Simulation summary

Task: estimate the r²SCAN with a full core hole result for an O atom (neighbours Zn at 1.91 Å (which has 4 O), Zn at 2.06 Å (5 O), In at 2.09 Å (5 O), In at 2.28 Å (6 O)) in amorphous InGaZnO₄ (a-InGaZnO₄) (defect-free, quenched sample 6, 1 eV broadening, energy scale calibrated to ZnO's measured peak) (remark: such values missed their lab check; a learned potential made the glass).
Answer: O K-edge absorption onset at a cross section of 0.25 Mb 531.62 eV, normalized first moment of the O K-edge XAS spectrum over 528–548 eV 538.83 eV, photon energy of the 1st of 4 absorption maxima at the oxygen K edge 533.9 eV, energy of the 2nd of 4 maxima in the oxygen K-edge X-ray absorption spectrum 536.5 eV, hν at O K-edge XAS peak 3 of 4 538.4 eV and energy position of peak 4 of 4 in the O K-edge X-ray absorption near-edge structure 544.6 eV

Task: estimate the LAK with a full core hole on r²SCAN geometries result for an O atom (neighbours Zn at 1.98 Å (which has 4 O), Zn at 2.00 Å (4 O), In at 2.14 Å (6 O), Zn at 2.16 Å (4 O)) in a-In-Zn-O (cation ratio In:Zn = 1:1) (defect-free, quenched sample 3, 1 eV broadening, energy scale calibrated to ZnO's measured peak) (remark: such values missed their lab check; a learned potential made the glass).
Answer: O K-edge absorption onset at a cross section of 0.25 Mb 531.68 eV, normalized first moment of the O K-edge XAS spectrum over 528–548 eV 538.31 eV, photon energy of the 1st of 3 absorption maxima at the oxygen K edge 533.5 eV, energy of the 2nd of 3 maxima in the oxygen K-edge X-ray absorption spectrum 535.6 eV and hν at O K-edge XAS peak 3 of 3 539.3 eV